First-principles data

Within TASK, interstitial H near the interface of SiO2 on Si(001) (model 2) (0.1 Å into the Si from interface 2, bonded to 2 Si at charge +1, bonded to 1 Si at charge -1) (remark: one site in one model; the same calculation in HSE06 missed its lab check) is found to have a transition level above valence band of Si (0/-1) of 0.96 eV.